According to GGA-PBEsol, a (100)-oriented surface of orthorhombic WCoSi (Pnma) (slab thickness = 6.0 Å) has a mean NN distance of 2.328 Å, an extent of the slab's atomic coordinates along the surface normal of 5.866 Å and a minimum nearest-neighbour distance of 2.267 Å.